Simulation summary

Crystal, Symmetry, Theory, CoNi6Sb–CoPd6Sb mixing energy (P4/mmm endmembers as reference) [meV per atom]
CoNi2Pd4Sb, P4/mmm, PET-OMat-S (machine-learned potential), 19.27